DFT results

With r2SCAN+rVV10, we obtain for dicobalt hexacarbonyl tert-butylacetylene adsorbed on bare RuAl(110) (coverage 1.00 per nm², intact) (remark: partly dissociated, with a bond stretched by over 18%; at best metastable, as a reacted form is lower in r2SCAN+rVV10) a maximum change in Co–C bond length upon adsorption of 1.631 Å and a largest Co-Co bond length change, adsorbed minus free molecule of 0.158 Å.